{"compound": "In–O bond cleavage in the indium silicate cluster model [In(OH)3–OSi(OH)3]⁻ by aqueous H3PO4", "system": "1 M etchant, 3 more waters treated explicitly, bond from the metal to the incoming group forms first", "method": "ωB97M-V/SMD//B3LYP-D4", "remark": "this method missed its lab check; the metal has fewer neighbors than in many solids, so may react far more easily than its film; the metal may hold too few waters; ωB97M-V's barriers on metals are below measured ones; forms with a further bridge, which can be much lower, were left out", "gas-phase electronic part of the Gibbs energy barrier at 25 °C [kJ/mol]": 104.9, "continuum solvation part of the Gibbs energy barrier at 25 °C [kJ/mol]": -66.0, "zero-point part of the Gibbs energy barrier at 25 °C [kJ/mol]": -2.7, "thermal enthalpy part of the Gibbs energy barrier at 25 °C [kJ/mol]": -2.9, "entropic (-TΔS) part of the Gibbs energy barrier at 25 °C [kJ/mol]": 5.6}
{"compound": "OH⁻-mediated Si–O bond scission in aqueous Si(OH)3-OHf(OH)3 (a molecular model of hafnium silicate)", "system": "3 additional explicit water molecules, 1 M etchant, associative mechanism", "method": "ωB97M-V/SMD//B3LYP-D4", "remark": "this method missed its lab check; the metal has fewer neighbors than in many solids, so may react far more easily than its film; the metal may hold too few waters; forms with a further bridge, which can be much lower, were left out", "gas-phase electronic part of the Gibbs energy barrier at 25 °C [kJ/mol]": 75.8, "continuum solvation part of the Gibbs energy barrier at 25 °C [kJ/mol]": 7.4, "zero-point part of the Gibbs energy barrier at 25 °C [kJ/mol]": -4.7, "thermal enthalpy part of the Gibbs energy barrier at 25 °C [kJ/mol]": -0.2, "entropic (-TΔS) part of the Gibbs energy barrier at 25 °C [kJ/mol]": 0.3}
{"compound": "aqueous Ge–H oxidation of Ge, modeled by the cluster GeH(GeH3)2-H, with HO2⁻ as the oxidizing agent", "system": "extra explicit H2O: 4, etchant: 1 mol/L, mechanism: one-step oxidation", "method": "ωB97M-V/SMD//B3LYP-D4", "remark": "this method missed its lab check; B3LYP-D4 and ωB97M-V disagree, so the saddle may be misplaced; probably too high, as this functional overestimates saddles with a long O-O bond; ωB97M-V's barriers for Ge and SiGe are far above those from measured etch rates", "gas-phase electronic part of the Gibbs energy barrier at 25 °C [kJ/mol]": 81.5, "continuum solvation part of the Gibbs energy barrier at 25 °C [kJ/mol]": 5.0, "zero-point part of the Gibbs energy barrier at 25 °C [kJ/mol]": -4.9, "thermal enthalpy part of the Gibbs energy barrier at 25 °C [kJ/mol]": 3.6, "entropic (-TΔS) part of the Gibbs energy barrier at 25 °C [kJ/mol]": 46.0}
{"compound": "aqueous cleavage of the Si-Si bond of SiH3-SiH3 (a cluster model of silicon) by water (helped by ethylenediamine)", "system": "3 additional explicit water molecules, 1 M etchant, associative mechanism", "method": "ωB97M-V/SMD//B3LYP-D4", "remark": "this method missed its lab check", "gas-phase electronic part of the Gibbs energy barrier at 25 °C [kJ/mol]": 43.5, "continuum solvation part of the Gibbs energy barrier at 25 °C [kJ/mol]": -28.7, "zero-point part of the Gibbs energy barrier at 25 °C [kJ/mol]": 7.3, "thermal enthalpy part of the Gibbs energy barrier at 25 °C [kJ/mol]": -1.2, "entropic (-TΔS) part of the Gibbs energy barrier at 25 °C [kJ/mol]": 49.5}